{"compound": "monoclinic HfO2", "space_group": "P21/c", "system": "Ca on Hf's site next to a vacancy of O, charge -2, on the O site with 3 Hf at 2.04 to 2.14 Å, atom: Ca with 6 O at 2.20 to 2.46 Å, part of the defect", "method": "PBEsol ΔSCF on r²SCAN geometries", "remark": "such values missed their lab check, which had only other elements", "core-level Ca 2p binding-energy shift (relative to Ca on Hf's site at charge -2) [eV]": -0.22}
{"compound": "monoclinic Ga2O3", "system": "complex formed by Ca replacing Ga and an O-site vacancy, charge +1, on the Ga site with 4 O at 1.84 to 1.87 Å, the O site with 3 Ga at 1.84 to 1.94 Å and the Ga site with 6 O at 1.94 to 2.07 Å, atom: Ca with 5 O at 2.15 to 2.40 Å, part of the defect", "method": "HSE06 ΔSCF on r²SCAN geometries", "remark": "such values missed their lab check, which had only other elements", "core-level Ca 2p binding-energy shift (relative to Ca on Ga's site at charge -1) [eV]": 1.87}
{"compound": "wurtzite GaN", "space_group": "#186", "system": "complex formed by As replacing N and Ca replacing Ga, charge +3, atom: Ca with 6 N at 2.21 to 2.49 Å, 4 Ga at 2.47 to 2.82 Å and 1 As at 2.62 Å, part of the defect", "method": "PBEsol ΔSCF on r²SCAN geometries", "remark": "such values missed their lab check, which had only other elements", "core-level Ca 2p binding-energy shift (relative to Ca on Ga's site at charge -1) [eV]": 1.67}